Simulation summary

Within r²SCAN, the (010) facet of La4Bi2AsN2 [C2/m] (4.2 Å thin film) is found to have a mean density of states in a window of roughly ±0.2 eV centred on E_F of 0.792 states/eV per atom.
The (11-20) facet of HfZrAsP [P-6m2] (5.5 Å thin film) was studied in r²SCAN, where its mean density of states in a window of roughly ±0.2 eV centred on E_F equals 0.377 states/eV per atom.
Within GGA-PBEsol, HfWO4 [Cmmm] is found to have a mean density of states in a window of roughly ±0.2 eV centred on E_F of 0.718 states/eV per atom, a G_VRH of 79.33 GPa, an E_VRH of 215.3 GPa, a Poisson's ratio (Voigt–Reuss–Hill average) of 0.357, a longitudinal sound speed in the polycrystalline material of 5.989 km/s and a polycrystalline shear wave velocity of 2.823 km/s.
Within TM, a film with its surfaces parallel to the (10-10) planes of K2AlF6 (roughly 10 angstroms thick, using the ordered phase's crystallographic axes, outermost potassium atoms replaced by sodium) is found to have a mean density of states in a window of roughly ±0.2 eV centred on E_F of 1.341 states/eV per atom.
Within WC, Ca4Pt3 [R-3m] is found to have a mean density of states in a window of roughly ±0.2 eV centred on E_F of 0.354 states/eV per atom.
V2WRh [P4/mmm] was studied in GGA-PBEsol, where its mean density of states in a window of roughly ±0.2 eV centred on E_F equals 1.029 states/eV per atom, its G_VRH equals 93.61 GPa, its E_VRH equals 250.1 GPa, its C11 equals 372.2 GPa, its C12 equals 220.5 GPa and its C13 equals 176.0 GPa.
TaMo2Si6 [C2/m] was studied in r2SCAN+rVV10, where its mean density of states in a window of roughly ±0.2 eV centred on E_F equals 0.282 states/eV per atom.
Within GGA-PBEsol, the (010) facet of TaRu6Ga5 [Cmmm] (6.4 Å thin film) is found to have a mean density of states in a window of roughly ±0.2 eV centred on E_F of 0.946 states/eV per atom.